Calculated properties

Compound  Symmetry  System  Theory  Remark  Result
tetragonal InZnZr<sub>2</sub>  P4/mmm  neutral In self-interstitial, supercell of 32 atoms  SG4  doubtful: a label or description may not fit the structure that was computed  density of states within about 0.4 eV of the Fermi level 0.771 states/eV per atom
Na5Co2S4Br  Imm2  -  HSE06  -  calculated widest gap near the Fermi level 3.579 eV; calculated gap between filled and empty levels 3.579 eV; largest spin moment on one atom 2.542 μB
tetragonal SnIn<sub>2</sub>Se  I-42d  (1 1 0)-oriented surface, 9.0 Å thick layer  PET-OMat-S+D3(BJ) (machine-learned potential)  -  surface energy 0.44 J/m2
A-site-ordered perovskite V<sub>4</sub>Cu<sub>3</sub>NaO<sub>12</sub>  -  -  PBEsol  -  density of states within about 0.4 eV of the Fermi level 0.360 states/eV per atom
LaZnAl  Pnma  (100) surface, 11.5 Å film  SevenNet-l3i5 (machine-learned potential)  -  surface energy 0.87 J/m2
trigonal Y<sub>2</sub>BaS<sub>3</sub>  P-3m1  -  HSE06  -  density of states within about 0.2 eV of the Fermi level 0.327 states/eV per atom
ScRh2Si  I4/mmm  neutral Sc vacancy, 32-atom cell  PBEsol  -  density of states within about 0.4 eV of the Fermi level 0.337 states/eV per atom
stannite-type ZnCu<sub>2</sub>SiTe<sub>4</sub>  -  Nb substitutional on Si, 1-in-4 replacement  r2SCAN  -  lattice constant a 6.016 Å; lattice constant c 11.91 Å; mean distance from the doped site to its 4 nearest neighbours 2.675 Å; change in volume per atom 1.363 %